Calculated properties

## Mo(NH3)Cl3* → Mo(NH2)Cl3* + H* on the Mo/N-terminated β-Mo2N(001) surface
rev-vdW-DF2 results
remark: this method puts whole depositions too far uphill
ΔE of reaction with adsorbates at infinite separation: -0.81 eV

## IGZO (InGaZnO4) in P2/m, F_i–F_i pair, Ga and Zn ordered in rows, charge -1, spin 1/2, about Cs symmetry, nucleus: Ga with 1 F at 1.89 Å and 5 O at 1.91 to 2.11 Å, 1.91 Å from the atom with the most spin, mean of 2 alike
PBEsol on HSE06 geometries results
remark: this charge is never the stable one; the isotropic part lacks core polarization
gallium-69 contact hyperfine constant: -66.9 MHz
axial hyperfine coupling constant b of ⁶⁹Ga (with A∥ = a + 2b): -0.32 MHz

## the aqueous cleavage of the Si-O bond of Si(OSiH3)2F-OSiH3 (a cluster model of SiO2) by HF with H3PO4, 3 further explicit waters, etchant at 1 mol/L, its parts already together, associative path
ωB97M-V/SMD//B3LYP-D4 results
remark: this method missed its lab check; the change with temperature is unreliable
ΔG‡ at 80 °C (maximum rise in G from the reactants or any prior minimum): 72.5 kJ/mol
decadic logarithm of the Eyring–Polanyi rate per bond in s⁻¹ at 80 °C with the pre-formed etchant complex at 1 mol dm⁻³: 2.1
ΔG‡ at 160 °C (maximum rise in G from the reactants or any prior minimum): 90.6 kJ/mol
decadic logarithm of the Eyring–Polanyi rate per bond in s⁻¹ at 160 °C with the pre-formed etchant complex at 1 mol dm⁻³: 2.0

## FSG (SiOF) with 7 at.% F (modeled as Si36F8O68), reaction Si-O + H2 → Si-H + H-O of one molecule with one Si-O bond, at one 1.62 Å bond picked for a low transition state, with the attacked Si bonded to 1 F and 3 O, and the leaving O to 2 Si at an angle of 122° to the bond, with the molecule beside it, before it reacts
r2SCAN+rVV10 results
remark: the glass is a bond-switching model
Si(attacked)–O(leaving) distance: 1.62 Å
distance of the molecule's attacking hydrogen atom from the attacked silicon atom: 3.81 Å
attacking hydrogen–transferred hydrogen separation: 0.74 Å
d(O_leaving–H_transferred): 3.55 Å

## bare (-111) surface of monoclinic HfO2, surface Hf atom (bonded to 6 O, and to F of the adsorbate; 1.2 Å below the adsorbate-free surface's top heavy atom; one of 3 alike) beside reacted MoF6 (split into F5Mo (on Hf and O) and F (on Hf)), surface concentration Γ = 0.76 nm⁻²
HSE06 ΔSCF on r2SCAN+rVV10 geometries results
remark: its lab check passed, but had no case like this; other products may be lower; less sure for a transition metal in a compound
Hf 4f7/2 core-level shift with respect to the substrate line: 0.08 eV

## missing O atom with 2 H atoms added, near the boundary of amorphous HfO2 on amorphous In2O3, at a depth of 5.4 Å in amorphous HfO2 from interface 1
r²SCAN results
remark: one site in one model; a nearby site is lower; a lower state of another sort isn't counted; a lower structure may be missing; not checked against measurements
total energy gain from adding 2 free H atoms, charge state +2 throughout: 5.19 eV

## NiCp2 adsorbed on fluorinated α-Al2O3(0001), with 15.3 bridging F per nm², 0.73 intact molecules per nm²
ωB97M-V//r2SCAN+rVV10 results
remark: not checked against measurements
binding energy to the surface (negative if bound): -0.45 eV

## dissociation of adsorbed CH2C(O)CHC into adsorbed CHC(O)CHC and H on Mo(110)
harmonic transition-state theory on RPBE//rev-vdW-DF2 results
log10 k_fwd (s⁻¹) at 200 °C: 4.9
log10 k_fwd (s⁻¹) at 300 °C: 6.3
log10 k_fwd (s⁻¹) at 400 °C: 7.3
log10(k_rev/s⁻¹) at 300 °C, per site at unit coverages: 6.0

## stack of orthorhombic Hf0.5Zr0.5O2 between W(001) electrodes with 6.0 more O per nm², interface #1
HSE results
remark: one small model of the interface; this method failed its lab check
E_CBM(oxide) − EF: 1.60 eV

## initially bare cubic TaN(100), after adsorbing 1.3 F per nm², 0.77 nm² cell
r2SCAN+rVV10 results
remark: the starting surface has a lower form
initial mean Bader charge of surface Ta later bonded to 1 added F: 1.90 e
avg. Bader partial charge, surface Ta carrying 1 added F, after modification: 2.30 e
avg. Ta-N back bond length, surface before modification, intact bonds, surface Ta with 1 added F: 2.189 Å
mean Ta–N back-bond length after modification, intact back bonds of surface Ta bonded to 1 added F: 2.226 Å

## δ-yttrium dihydride in Fm-3m, at the r2SCAN equilibrium geometry
PBEsol + Boltzmann transport with a constant mean free path results
remark: not checked against measurements
transverse orbital magnetoresistance Δρ/ρ at Bλ = 100 T nm (averaged over three axes): 0.063 %
transverse orbital magnetoresistance Δρ/ρ at Bλ = 1000 T nm (averaged over three axes): 5.4 %
orbital Δρ∥/ρ0 averaged over three axes at Bℓ = 100 T·nm: 0.057 %
orbital Δρ∥/ρ0 averaged over three axes at Bℓ = 1000 T·nm: 4.7 %

## cobalt disilicide (CoSi2) in Fm-3m, Hf_Si
PBEsol + defect scattering theory results
remark: not checked against measurements
residual resistivity increase per at.% of defects, dilute limit: 13.4 μΩ cm per at.%

## N on O's site in a stack of monoclinic ZrO2(010) between TiN(001) electrodes with 5.5 more O per nm², site in the monoclinic-phase ZrO2 film with 3 Zr bonds, 4.6 Å from the electrode's outermost plane at interface 1, 9.2×10¹³ cm⁻²
LAK results
remark: one site in one model; not checked against measurements
formation energy at the metal gate Fermi level, chemical potentials from N2 and O2 molecules: 4.02 eV

## bilayer In2S3 in the α-In2Se3 structure with oppositely polarized layers (octahedral sides inward, AbBcA BaCcB stacking), sites labeled bottom to top, uppercase for anions, external vertical electric field D/ε0, upward taken as positive, frozen geometry
HSE06 on r2SCAN+rVV10 geometries results
remark: not checked against measurements
theoretical Eg (E_ext = -2 V/nm): 1.745 eV
theoretical Eg (E_ext = 0 V/nm): 1.932 eV
theoretical Eg (E_ext = 2 V/nm): 1.724 eV

## ruthenium metal (Ru) in P63/mmc, Pt replacing Ru at the I2 fault, (0001) plane,
PBEsol on r2SCAN geometries results
remark: not checked against measurements
E_seg at the site nearest the fault plane, negative for binding: -0.334 eV

## reactant complex of the gas-phase reaction MoCp2 + SiH3OH → MoH(OSiH3)Cp2, triplet; second reactant: a molecular model of a lone silanol, in its smallest model; surface modeled: silica
PBE0-D3(BJ)//ωB97X-D3(BJ) results
remark: not checked against measurements
enthalpy relative to the separated reactants at 298 K: -29.7 kJ/mol

## W in Im-3m, in compression along [100], other stresses relaxed
r²SCAN results
elastic strain energy per atom under a compressive strain of 10.9%: 311.4 meV per atom
elastic strain energy per atom under a compressive strain of 12%: 370.6 meV per atom
elastic strain energy per atom under a compressive strain of 14%: 465.8 meV per atom

## Sn on Ga's site near the interface of amorphous Al2O3 on amorphous InGa3Zn2O8, 0.7 Å into the amorphous InGa3Zn2O8 from interface 1
r²SCAN results
remark: one site in one model; one charge is only metastable; the glass itself may hold the carrier; the same calculation in HSE06 missed its lab check
ε(+1/0) − E_VBM, a-InGa3Zn2O8: 2.33 eV

## TiSi in Pnma, N trapped at a vacancy of Ti
PBEsol on rescaled r2SCAN geometries results
remark: not checked against measurements
common logarithm of the vacancy content per matrix atom that puts half of the N in N–vacancy complexes at 100 °C: -8.5
common logarithm of the vacancy content per matrix atom that puts half of the N in N–vacancy complexes at 400 °C: -4.7
common logarithm of the vacancy content per matrix atom that puts half of the N in N–vacancy complexes at 800 °C: -3.0

## aqueous-phase Si–H bond scission by H2O with HF assistance in the Si model cluster Si(SiH3)3-H, with 3 extra explicit water molecules and 1 M etchant, via an associative route
LC-ωPBE-D3(BJ)/SMD//B3LYP-D4 results
remark: this method missed its lab check
ΔG‡ at 25 °C (maximum rise in G from the reactants or any prior minimum): 138.2 kJ/mol
log10 of the pseudo-first-order Eyring rate constant per bond in s⁻¹ at 25 °C and 1 mol/L etchant: -11.4

## P on Se's site in free-standing monolayer 1T-HfSe2
HSE results
remark: such sites, shapes and spins missed their lab check
total magnetic moment (spin only) in charge state -1: 0.0 μ_B
distance from P to the nearest Hf atom, charge state q = -1: 2.51 Å
P Bader charge, charge state -1: -1.33 e

## the gas-phase reaction Sr(NEt2)2 → SrH(NEt2) + EtN=CHMe
r2SCAN-D4//PBE0-D3(BJ) results
remark: not checked against measurements
enthalpy change of the reaction at 298 K: 161.0 kJ/mol

## CH3OH on the N/Ti-terminated (100) surface of TiN
rev-vdW-DF2 results
change in zero-point energy upon adsorption: 0.06 eV
q_ads (Bader): -0.02 e
adsorption-induced work function shift Δφ for a surface area of 1.07 nm² per adsorbate: -0.43 eV
highest harmonic wavenumber of the adsorbate: 3554 cm^-1

## the fcc Cu(111) / about 10 Å of melt-quenched Ti2ON / fcc Cu(111) junction, the lowest in energy of 3 small samples, listed from the bottom up, close-packed rows parallel, the two leads aligned
GGA-PBEsol results
remark: the same calculation in r2SCAN missed its lab check; a learned potential made the glass
W_sep,rigid at the weakest cut: 2.88 J/m^2
W_sep (relaxed) at the weakest rigid cut: 1.81 J/m^2
rigid W_sep between the lower Cu and the Ti2ON: 2.88 J/m^2
rigid W_sep of the interface between Ti2ON and upper Cu: 2.99 J/m^2